Computed values

Calculations on an intermediate of the gas-phase protolysis IrF6 + HI → IrF5I + HF (quartet, whose only reacting bonds are the old Ir-F and the new H-F) with ωB97X-D3(BJ) yield a ΔS(298 K, 1 bar) relative to separated reactants of -99.9 J/(mol K), a Hirshfeld partial charge summed over the first reactant's atoms of -0.29 e and a total spin population on the atoms of the first reactant of 2.07.